DFT results

At the MACE-MPA-0 (machine-learned potential) level, Al2ScBaO6 (#148) shows a ΔH_f of -3.00 eV per atom.
According to MACE-MPA-0 (machine-learned potential), Ti2HfSiO8 (#59) has a ΔH_f of -3.14 eV per atom.
According to GAM, Ga2Te2ClBr (P-1) (P-1 order with 50% unlike pairs) (remark: doubtful: it includes the strain energy of another functional's geometry) has a ΔH_f of -0.65 eV per atom.
At the DFT (PBEsol) level, Ag2V3TiZr6 (#63) (remark: not the ground state; doubtful: the run may have ended in a false, metastable or unconverged electronic or spin state) shows a ΔH_f of 0.06 eV per atom.
According to DFT (PBEsol), PbHg4Te5 (#166) has a ΔH_f of -0.11 eV per atom.
According to hybrid DFT (HSE06), Ga4Au3AgO8 (#166) has a ΔH_f of -1.23 eV per atom.
According to hybrid DFT (HSE06), IrCo2PdGa4 (C2) (remark: doubtful: it includes the strain energy of another functional's geometry) has a ΔH_f of -0.51 eV per atom.
At the SCAN level, TiHf4Se8Te2 (#156) (remark: doubtful: it includes the strain energy of another functional's geometry) shows a ΔH_f of -1.29 eV per atom.
According to DFT (PBEsol), Ga2Al2InSb3As2 (#8) has a ΔH_f of -0.17 eV per atom.
At the PET-MAD-S 1.6 (machine-learned potential) level, In2AlN2As (Cm) shows a ΔH_f of -0.39 eV per atom.
According to optPBE-vdW, Sn4PdNi2 (#166) has a ΔH_f of -0.26 eV per atom.
At the hybrid DFT (HSE06) level, GaInF6 (#148) shows a ΔH_f of -2.73 eV per atom.
According to hybrid DFT (HSE06), Au2Li7 (#162) (remark: doubtful: it includes the strain energy of another functional's geometry) has a ΔH_f of -0.25 eV per atom.
At the PET-OMat-S (machine-learned potential) level, RhFeSrAs2 (#22) (ordered F222 structure) shows a ΔH_f of -0.68 eV per atom.
At the DFT (PBEsol) level, Pb2Y5O12 (#12) shows a ΔH_f of -2.64 eV per atom.
According to DFT (PBEsol), BiIrPb2O6 (#148) has a ΔH_f of -1.02 eV per atom.
According to DFT (r2SCAN), V2Mn2Se3S3 (#6) has a ΔH_f of -0.96 eV per atom.
At the DFT (PBEsol) level, InKO2 (#166) shows a ΔH_f of -1.38 eV per atom.
As measured, Zr2Si (CuAl2 type, I4/mcm) has a formation enthalpy of -50 kcal/mol, or -0.723 eV/atom (298 K). At the DFT (LDA) level, Zr2Si (#129) (remark: doubtful: it includes the strain energy of another functional's geometry) shows a ΔH_f of -0.72 eV per atom.
At the DFT (r2SCAN) level, Cu3Ni3Ti2 (#155) shows a ΔH_f of -0.26 eV per atom.
At the hybrid DFT (HSE06) level, Sn6Ge5Si (#156) (remark: doubtful: it includes the strain energy of another functional's geometry) shows a ΔH_f of 0.13 eV per atom.
According to hybrid DFT (HSE06), Sn2NiAg5 (#160) has a ΔH_f of 0.02 eV per atom.
At the SCAN level, Ga3Se3S (#166) (remark: doubtful: it includes the strain energy of another functional's geometry) shows a ΔH_f of -0.46 eV per atom.
According to rev-vdW-DF2, Ti2HfN3 (#11) (remark: doubtful: it includes the strain energy of another functional's geometry) has a ΔH_f of -1.93 eV per atom.